Sn3Ge7Si2 in Cm, +1% biaxial strain in the (010) plane / PET-OMat-S (machine-learned potential) / mean atomic volume: 26.5 Å³ per atom
Y4C2SeS in R3m, No. 160 / SevenNet-0 (machine-learned potential) / mean atomic volume: 19.9 Å³ per atom
Hf2TiCrN4 in Pmm2, -0.8% biaxial strain in the (100) plane / DFT-PBEsol / mean atomic volume: 10.2 Å³ per atom
SnGe4Se5 in C2/m, -0.5% uniaxial strain along [100] / DFT-PBEsol / mean atomic volume: 22.4 Å³ per atom